At the PBEsol level, the (10-10) surface of Mo3CrN4 (P-3m1) (film thickness 9.7 Å) (remark: doubtful) shows an E_surf of 2.24 J m-2. According to PET-OMat-S (machine-learned potential), the (001) surface of B19 MoPt (film thickness 4.9 Å) has an E_surf of 2.01 J m-2. According to PBEsol, the (110) surface of InGaAlP3 (C2221) (film thickness 15.9 Å) has an E_surf of 1.32 J m-2. According to PET-OMat-S (machine-learned potential), the (010) surface of Co4HfZrSi4 (C2/m) (film thickness 5.5 Å) has an E_surf of 2.43 J m-2. At the PBE level, the (001) surface of Nb (Im-3m) (16.5 Å film) shows an E_surf of 2.32 J m-2. Measurements on Nb (Im-3m) find a mean surface energy of 2.1 J/m² (high temperature, near melting point). At the SevenNet-0 (machine-learned potential) level, the (110) surface of Ni2MgSn (Fm-3m) (film thickness 6.5 Å) shows an E_surf of 0.85 J m-2. At the MACE-MPA-0 (machine-learned potential) level, the (010) surface of cerussite (PbCO3) (film thickness 10.5 Å) shows an E_surf of 0.32 J m-2. At the EAM (force field) level, the (10-11) surface of FePt2Ni2 (R-3m) (film thickness 4.6 Å) shows an E_surf of 2.19 J m-2. At the PET-MAD-S 1.6 (machine-learned potential) level, the (100) surface of TaWMo (Fmm2) (film thickness 6.4 Å) shows an E_surf of 3.59 J m-2. At the RPBE level, the (100) surface of ordered Ta0.5Nb0.5Te4 (P422) (film thickness 13.0 Å) (remark: doubtful: it includes the strain energy of another functional's geometry) shows an E_surf of -0.06 J m-2. According to PBEsol, the (001) surface of TiO2 (Pnma) (film thickness 9.0 Å) has an E_surf of 0.79 J m-2. Measurements on TiO2 (rutile, P42/mnm) find a mean surface energy of 2.2 J/m² (anhydrous surface). According to rigid-ion Morse (force field), the (010) surface of monoclinic ZrO2 (P21/c) (7.8 Å film) has an E_surf of 3.83 J m-2. When ZrO2 (monoclinic, P21/c) is measured, the mean surface energy is 1.9 J/m² (surface enthalpy, derived from calorimetric data).